HfPdFeGa in I-4m2, no. 119 (+1.2% shear strain between [001] and [110]) was studied in MGGAC, where its DOS within ~0.4 eV of E_F equals 0.525 states/eV per atom and its largest single-site spin moment (m_max) equals 1.917 μB.